r2SCAN predicts that orthorhombic Ba2Al2O5 (Pbca) has a Λ50 at 300 K (phonon BTE, r2SCAN) of 11.0 nm, a direction-averaged phonon thermal conductivity of the isotopically pure crystal at 300 K from the Boltzmann transport equation with r2SCAN of 1.65 W/(m·K) and a four-phonon scattering fraction for heat-carrying modes at 300 K from the Boltzmann transport equation with r2SCAN of 8.8 %.
r2SCAN predicts that orthorhombic SrV2O5 (Pmmn) has a density ρ of 4.21 g/cc, an energy relative to the most stable decomposition products of 5 meV/atom and an E_coh per atom of 6.07 eV per atom.
r2SCAN gives Ba2Ca(BO3)2 (C2/m) a highest principal lattice thermal conductivity (LTC) at 300 K from an r2SCAN phonon BTE calculation of 3.31 W/(m·K).
r2SCAN predicts that hexagonal dinickel phosphide(10-11) surface (spin-restricted) has an electron work function of 4.8 eV.